DFT results

Q: What does PBEsol give for FKRb2Te (No. 123)?
A: The Debye characteristic temperature from elastic data is 196.5 K.

Task: estimate the PBEsol result for BeSeTe4Zn4 (No. 160).
Answer: Debye characteristic temperature from elastic data 247.8 K